Simulation summary

Task: estimate the r2SCAN+rVV10 shifted to the HSE06 gap result for trigonal LiGaPaBr$_{6}$ in P$\bar{3}$1c.
Answer: refractive index extrapolated to infinite wavelength 1.89, high-frequency dielectric constant 3.56, refractive index n (λ = 589 nm) 1.93, double refraction at long wavelengths 0.002, birefringence Δn at 589 nm 0.000 and V$_{d}$ 28

Q: What does r2SCAN+rVV10 shifted to the HSE06 gap give for monoclinic Rb$_{3}$PuBr$_{7}$ in Cm?
A: The refractive index extrapolated to infinite wavelength is 1.82, the high-frequency dielectric constant is 3.30, the refractive index n (λ = 589 nm) is 1.96, the double refraction at long wavelengths is 0.055, the birefringence Δn at 589 nm is 0.208 and the direct-transition absorption onset at α = 1 × 10⁴ cm⁻¹ is 1.78 eV.

Q: What does r2SCAN shifted to the HSE06 gap give for monoclinic PmP$_{3}$O$_{9}$ in Cc?
A: The refractive index extrapolated to infinite wavelength is 1.55, the high-frequency dielectric constant is 2.40, the refractive index n (λ = 589 nm) is 1.56, the double refraction at long wavelengths is 0.015, the birefringence Δn at 589 nm is 0.016 and the V$_{d}$ is 73.

Task: estimate the r2SCAN+rVV10 shifted to the HSE06 gap result for monoclinic CuPdBr$_{4}$ in C2/m.
Answer: refractive index extrapolated to infinite wavelength 2.33, high-frequency dielectric constant 5.45, refractive index n (λ = 589 nm) 2.97, double refraction at long wavelengths 0.783, birefringence Δn at 589 nm 1.478 and direct-transition absorption onset at α = 1 × 10⁴ cm⁻¹ 2.08 eV

Q: What does r2SCAN shifted to the HSE06 gap with spin–orbit coupling give for Pb3P2S8 in P213?
A: The refractive index extrapolated to infinite wavelength is 2.65, the high-frequency dielectric constant is 7.00, the refractive index n (λ = 589 nm) is 2.90, the direct-transition absorption onset at α = 1 × 10⁴ cm⁻¹ is 2.62 eV, the theoretical absorption onset relative to the band gap is 0.04 eV and the direct-transition absorption onset at α = 10 × 10⁴ cm⁻¹ is 2.92 eV.

Task: estimate the r2SCAN+U+rVV10 shifted to the HSE06 gap result for monoclinic AgFe$_{2}$Br$_{8}$ in C2/m.
Answer: refractive index extrapolated to infinite wavelength 2.55, high-frequency dielectric constant 6.53, refractive index n (λ = 589 nm) 1.86, double refraction at long wavelengths 0.614, birefringence Δn at 589 nm 0.366 and direct-transition absorption onset at α = 1 × 10⁴ cm⁻¹ 0.90 eV

Task: estimate the r2SCAN+rVV10 shifted to the HSE06 gap result for monoclinic C$_{7}$H$_{8}$ClNO in P2$_{1}$/c.
Answer: refractive index extrapolated to infinite wavelength 1.76, high-frequency dielectric constant 3.09, refractive index n (λ = 589 nm) 1.81, double refraction at long wavelengths 0.290, birefringence Δn at 589 nm 0.316 and V$_{d}$ 19

Q: What does r2SCAN shifted to the HSE06 gap give for tetragonal ZnBeSe$_{2}$ in I$\bar{4}$2d?
A: The refractive index extrapolated to infinite wavelength is 2.42, the high-frequency dielectric constant is 5.85, the refractive index n (λ = 589 nm) is 2.53, the double refraction at long wavelengths is 0.030, the birefringence Δn at 589 nm is 0.035 and the V$_{d}$ is 18.

Q: What does r2SCAN+U shifted to the HSE06 gap give for orthorhombic Ba$_{2}$La$_{3}$Cr$_{3}$Ti$_{2}$O$_{15}$ in Cmmm?
A: The refractive index extrapolated to infinite wavelength is 2.27, the high-frequency dielectric constant is 5.14, the refractive index n (λ = 589 nm) is 2.35, the double refraction at long wavelengths is 0.029, the birefringence Δn at 589 nm is 0.044 and the V$_{d}$ is 18.

Q: What does r2SCAN+rVV10 shifted to the HSE06 gap give for orthorhombic FeGeOSe in Pca2$_{1}$?
A: The refractive index extrapolated to infinite wavelength is 3.00, the high-frequency dielectric constant is 8.99, the refractive index n (λ = 589 nm) is 3.59, the double refraction at long wavelengths is 0.544, the birefringence Δn at 589 nm is 1.016 and the direct-transition absorption onset at α = 1 × 10⁴ cm⁻¹ is 1.94 eV.

Q: What does r2SCAN+rVV10 shifted to the HSE06 gap give for monoclinic C$_{9}$H$_{16}$N$_{2}$O$_{4}$S in P2$_{1}$?
A: The refractive index extrapolated to infinite wavelength is 1.64, the high-frequency dielectric constant is 2.70, the refractive index n (λ = 589 nm) is 1.66, the double refraction at long wavelengths is 0.080, the birefringence Δn at 589 nm is 0.086 and the V$_{d}$ is 59.

Task: estimate the r2SCAN+rVV10 shifted to the HSE06 gap result for Sr2HgP2 in Cmc21.
Answer: refractive index extrapolated to infinite wavelength 3.08, high-frequency dielectric constant 9.46, refractive index n (λ = 589 nm) 3.60, double refraction at long wavelengths 0.103, birefringence Δn at 589 nm 0.078 and direct-transition absorption onset at α = 1 × 10⁴ cm⁻¹ 1.33 eV

Q: What does r2SCAN shifted to the HSE06 gap with spin–orbit coupling give for Cs2TlIrCl6 in Fm-3m?
A: The refractive index extrapolated to infinite wavelength is 1.98, the high-frequency dielectric constant is 3.92, the refractive index n (λ = 589 nm) is 2.06, the V$_{d}$ is 15, the direct-transition absorption onset at α = 1 × 10⁴ cm⁻¹ is 3.46 eV and the theoretical absorption onset relative to the band gap is 0.64 eV.

Q: What does r2SCAN shifted to the HSE06 gap give for trigonal CsLuCr$_{2}$O$_{8}$ in P$\bar{3}$m1?
A: The refractive index extrapolated to infinite wavelength is 1.89, the high-frequency dielectric constant is 3.59, the refractive index n (λ = 589 nm) is 1.97, the double refraction at long wavelengths is 0.018, the birefringence Δn at 589 nm is 0.012 and the V$_{d}$ is 16.

Q: What does r2SCAN+rVV10 shifted to the HSE06 gap give for C6H14O6 in P21?
A: The refractive index extrapolated to infinite wavelength is 1.57, the high-frequency dielectric constant is 2.48, the refractive index n (λ = 589 nm) is 1.58, the double refraction at long wavelengths is 0.032, the birefringence Δn at 589 nm is 0.033 and the V$_{d}$ is 80.

Q: What does r2SCAN shifted to the HSE06 gap give for orthorhombic rubidium polyphosphate in Pnma?
A: The refractive index extrapolated to infinite wavelength is 1.51, the high-frequency dielectric constant is 2.28, the refractive index n (λ = 589 nm) is 1.52, the double refraction at long wavelengths is 0.028, the birefringence Δn at 589 nm is 0.029 and the V$_{d}$ is 81.

Q: What does r2SCAN shifted to the HSE06 gap give for trigonal Na$_{2}$RhCuH$_{6}$ in P$\bar{3}$m1?
A: The refractive index extrapolated to infinite wavelength is 2.09, the high-frequency dielectric constant is 4.37, the refractive index n (λ = 589 nm) is 2.32, the double refraction at long wavelengths is 0.579, the birefringence Δn at 589 nm is 0.817 and the direct-transition absorption onset at α = 1 × 10⁴ cm⁻¹ is 2.05 eV.

Task: estimate the r2SCAN shifted to the HSE06 gap result for beta-Y2NCl3 in C2/m.
Answer: refractive index extrapolated to infinite wavelength 1.96, high-frequency dielectric constant 3.84, refractive index n (λ = 589 nm) 2.01, double refraction at long wavelengths 0.056, birefringence Δn at 589 nm 0.064 and V$_{d}$ 27

Task: estimate the r2SCAN shifted to the HSE06 gap result for tetragonal NaLuMo$_{2}$O$_{8}$ in I$\bar{4}$.
Answer: refractive index extrapolated to infinite wavelength 2.13, high-frequency dielectric constant 4.53, refractive index n (λ = 589 nm) 2.19, double refraction at long wavelengths 0.080, birefringence Δn at 589 nm 0.087 and V$_{d}$ 27

Task: estimate the r2SCAN+rVV10 shifted to the HSE06 gap result for triclinic C$_{16}$H$_{28}$Cl$_{6}$MnN$_{4}$ in P$\bar{1}$.
Answer: refractive index extrapolated to infinite wavelength 1.71, high-frequency dielectric constant 2.91, refractive index n (λ = 589 nm) 1.73, double refraction at long wavelengths 0.166, birefringence Δn at 589 nm 0.182 and V$_{d}$ 37

Q: What does r2SCAN shifted to the HSE06 gap give for MgAlO(AsO4) in C2/c?
A: The refractive index extrapolated to infinite wavelength is 1.71, the high-frequency dielectric constant is 2.92, the refractive index n (λ = 589 nm) is 1.73, the double refraction at long wavelengths is 0.056, the birefringence Δn at 589 nm is 0.057 and the V$_{d}$ is 53.

Task: estimate the r2SCAN+U shifted to the HSE06 gap result for CaFeSiO4·H2O in Cc.
Answer: refractive index extrapolated to infinite wavelength 1.69, high-frequency dielectric constant 2.85, refractive index n (λ = 589 nm) 1.71, double refraction at long wavelengths 0.010, birefringence Δn at 589 nm 0.011 and V$_{d}$ 47

Task: estimate the r2SCAN+rVV10 shifted to the HSE06 gap result for C26H32N10NiS2 in P-1.
Answer: refractive index extrapolated to infinite wavelength 1.70, high-frequency dielectric constant 2.90, refractive index n (λ = 589 nm) 1.73, double refraction at long wavelengths 0.162, birefringence Δn at 589 nm 0.177 and V$_{d}$ 36

Q: What does r2SCAN+rVV10 shifted to the HSE06 gap give for triclinic C$_{12}$H$_{10}$Br$_{4}$ in P$\bar{1}$?
A: The refractive index extrapolated to infinite wavelength is 1.84, the high-frequency dielectric constant is 3.38, the refractive index n (λ = 589 nm) is 1.88, the double refraction at long wavelengths is 0.216, the birefringence Δn at 589 nm is 0.243 and the V$_{d}$ is 28.